Simulation summary

Crystal & Symmetry & System & Method & Remark & Result \\
\hline
MgAlSi & Pnma & r2SCAN structure, axes b < a < c & LAK + Boltzmann transport with a constant mean free path & not checked against measurements & transverse orbital magnetoresistance Δρ/ρ at Bλ = 100 T nm (averaged over three axes) 2.4 %; transverse orbital magnetoresistance Δρ/ρ at Bλ = 1000 T nm (averaged over three axes) 53 %; longitudinal orbital MR ratio [ρ(B) − ρ(0)]/ρ(0) at Bℓ = 100 T nm, three-axis mean 1.3 %; longitudinal orbital MR ratio [ρ(B) − ρ(0)]/ρ(0) at Bℓ = 1000 T nm, three-axis mean 28 % \\
reaction H2* → 2 H* on Ru(0001) precovered with 2.5 chd per nm² & - & 1.59 nm² cell, chd: 1,3-cyclohexadiene & optB88-vdW//rev-vdW-DF2 & the same calculation in rev-vdW-DF2 missed its lab check on clean surfaces' barriers; the clean surface's cell may differ in width & transition-state energy relative to that on the clean surface, both referenced to the gas phase 0.22 eV \\
amorphous InGaZnO4 (cooled at 3 K/ps) & - & O atom (of a hydroxyl; neighbours Zn at 1.97 Å (which has 4 O), Zn at 2.05 Å (4 O), In at 2.23 Å (6 O); H at 0.988 Å; 0.99 Å from the defect) at interstitial H (charge +1; as a hydroxyl; nearest metals In at 2.3 Å, Zn at 2.4 Å, Zn at 2.4 Å, Ga at 2.7 Å and In at 2.8 Å) & LAK ΔSCF on r²SCAN geometries & a learned potential made the glass; includes a lasting rearrangement of the glass; without the cell's charged background, about 0.2 eV higher per unit of positive charge & oxygen 1s core-level binding energy minus its mean value in the film without defects 1.34 eV \\
wurtzite GaN & P6$_{3}$mc & point defect Co$_{\mathrm{i}}$, charge state +1, S = 1, approximately C_3v symmetry & DD-PBE0 on HSE06 geometries & - & spin population summed over all Co atoms 1.80 electrons; spin population summed over all Ga atoms 0.02 electrons; spin population summed over all N atoms 0.17 electrons \\
AlF₃ + (CH₃)₂NNH₂ → Al(CH₃N(CH₃)NH)F₂ + HF (protonolysis, gas phase) & - & - & ωB97X-D3(BJ) & - & internuclear separation of the reacting Al–F bond in the first reactant 1.64 Å; MBO of the reacting Al–F bond in reactant 1 1.15; Hirshfeld charge of Al in the first reactant 0.86 e; r(H-N) for the reacting bond of reactant 2 1.01 Å; MBO of the reacting H–N bond in reactant 2 0.99 \\
8-cation-layer free-standing (111) slab of cubic P-43m HfO$_{2}$ & - & clean surface, symmetry-constrained & r²SCAN on r²SCAN+rVV10 geometries & not checked against measurements; keeps its phase only while its symmetry is held & E$_{surf}$ (mean of both faces) 1.23 J/m²; total energy relative to the bulk m-phase (P21/c) 390.2 meV per cation; magnitude of the vacuum-level offset between the two faces 0.04 eV \\
amorphous In-Ga-Zn-O (In:Ga:Zn = 1:3:6) & - & In atom (neighbours O at 2.03, 2.17, 2.26 and 2.32 Å; H at 1.76 Å; nearest metal Zn at 3.38 Å; 1.76 Å from the defect) at an O vacancy holding one H (charge -1; as H on metal; the missing O was bonded to 2 In, 1 Ga and 1 Zn; nearest metals In at 2.0 Å, Zn at 2.0 Å, Ga at 2.5 Å, In at 2.6 Å and Zn at 3.1 Å) & r²SCAN ΔSCF & not checked against measurements; a learned potential made the glass; the structure isn't a minimum in HSE06; metals trap two of the electrons, and in HSE06 such forms are almost never as stable as charge +1; includes a lasting rearrangement of the glass; without the cell's charged background, about 0.2 eV higher per unit of positive charge & indium 3d core-level binding energy minus its mean value in the film without defects 0.12 eV \\
amorphous Si$_{3}$N$_{4}$, surface groups: 4.3 NH$_{2}$/nm² + 4.3 NH/nm² & - & reaction N-H* + Ru(tmm)(CO)3 → N-Ru(CO)3(tmm·H)* (Ru(tmm)(CO)3 = tricarbonyl(trimethylenemethane)ruthenium) at a full inhibitor layer of pivalic acid (bound by tBuCOOH + NH2* → C5H9O2* + NH3; 3.4 per nm²), less one molecule per cell,, cell footprint 1.16 nm², gas pressure set to 10 Pa & transition-state theory on HSE06-D3(BJ)//r²SCAN+rVV10 & not checked against measurements; from a constrained structure, not a true saddle; its edge-sharing tetrahedra may be unusually reactive; one patch of a glass that a learned potential made; the product can fall back, so it assumes a further step that takes 1 s; the slab has a lower form; with estimated vibrations & log10(net TOF / s⁻¹) at 150 °C, without competing reactions -28.3; log10(net TOF / s⁻¹) at 250 °C, without competing reactions -25.5; log10(net TOF / s⁻¹) at 350 °C, without competing reactions -23.6 \\